First-principles data

Hf on Si's site near the interface of monoclinic HfO2(001) on amorphous SiO2, site in the amorphous SiO2 film, 0.9 Å off interface 2, CN = 4 (O) | DFT (r2SCAN) (remark: one site in one model; one charge is only metastable; the same calculation in HSE06 missed its lab check) | transition level above valence band of monoclinic HfO2 (0/-1): 4.74 eV